the reaction HCOOH* → COOH* + H* on Rh(211) precovered with 1.7 hfac per nm², 1.78 nm² cell, hfac: hexafluoroacetylacetonate by rev-vdW-DF2 (remark: this method missed its lab check on clean surfaces' barriers; the layer has a lower arrangement that the search missed; the search may have missed a lower arrangement of the layer; the saddle is mainly another motion than the bond's breaking; the clean surface's cell may differ in width) → change in transition-state energy from the clean surface, with both energies relative to the gas 0.19 eV